When NH2NH adsorbed on Ru(0001) precovered with 6.9 Cl per nm² (1.02 nm² cell) is calculated with rev-vdW-DF2, the shortest bond from adsorbate N to surface Ru is 2.08 Å, the longest N-H bond length within the adsorbate is 1.04 Å and the N-N bond length within the adsorbate is 1.44 Å.